Calculations on the reaction O-AlMe2* + O → O-AlMe(CH2)* + OH (hydrogen abstraction by a radical; following O-H* + AlMe3 → O-AlMe2* + CH4; the grafted Al is bonded to one O and one OH of the surface) on α-cristobalite SiO2(101) with single silanols (one OH per surface Si) at 4.9 per nm² (A = 1.63 nm² per surface cell) with HSE06-D3(BJ)//r2SCAN+rVV10 (remark: not checked against measurements) yield a barrier height referenced to the adsorbed state of 0.05 eV, an ETS relative to separated reactants of -0.23 eV, an Ea,rev (from adsorbed products) of 0.24 eV and an overall reaction barrier, maximum energy rise from any state to a subsequent state, including product desorption of 0.33 eV.